DFT results

| crystal | system | functional | remark | result |
|---|---|---|---|---|
| a-HfO2 on a-In2O3 | model's 17 In atoms bonded to five O in the amorphous In2O3 in a stack | PBEsol on HSE06 geometries | atoms' shifts narrowly missed their lab check; one small model of the interface | average In 3d binding-energy shift in the initial-state approximation, referenced to the mean of the indium atoms inside the amorphous In2O3 0.00 eV; min ΔEB(In 3d, initial state) relative to the amorphous In2O3 interior mean -0.20 eV; In 3d ΔBE_max (initial state, vs. a-In2O3 interior mean) 0.31 eV |
| a-HfO2 on a-In3GaZn2O8 | model's 16 In atoms bonded to five O in the amorphous In3GaZn2O8 in a stack | PBEsol on HSE06 geometries | atoms' shifts narrowly missed their lab check; one small model of the interface | average In 3d binding-energy shift in the initial-state approximation, referenced to the mean of the indium atoms inside the amorphous In3GaZn2O8 0.12 eV; min ΔEB(In 3d, initial state) relative to the amorphous In3GaZn2O8 interior mean -0.17 eV; In 3d ΔBE_max (initial state, vs. a-In3GaZn2O8 interior mean) 0.41 eV |